{"compound": "NbS2Se2W", "space_group": "Cm", "method": "PBE+D3(BJ)", "remark": "doubtful", "density of states within about 0.4 eV of the Fermi level [states/eV per atom]": 0.442}
{"compound": "C2Si9Sn", "space_group": "Cm", "method": "PBE", "density of states within about 0.4 eV of the Fermi level [states/eV per atom]": 0.262}
{"compound": "Si3CGe2", "space_group": "P3m1", "system": "neutral Ge vacancy (site 1 of 2), 24-atom cell", "method": "GFN1-xTB (tight binding)", "density of states within about 0.4 eV of the Fermi level [states/eV per atom]": 0.230}
{"compound": "NbTe4W", "space_group": "P-6m2", "system": "neutral hydrogen interstitial, periodic cell with 24 atoms", "method": "rev-vdW-DF2", "density of states within about 0.4 eV of the Fermi level [states/eV per atom]": 0.340}